1. C6Br6 [P2_1/c]: HSE06+D3(BJ) average electron effective mass 0.60 mₑ
2. Y4AsP2Se [P2/m]: MS-PBEl D(E) averaged from about 0.2 eV below to about 0.2 eV above E_F 0.209 states/eV per atom
3. Rh-Li compound Rh7Li [Fm-3m]: r2SCAN+D3(BJ)-ATM+SOC enthalpy of formation -0.1 eV per atom
4. KRuBi2O6 [R3], -3.6% biaxial strain in the (0001) plane: r²SCAN magnetization M 0.3 Bohr magnetons per atom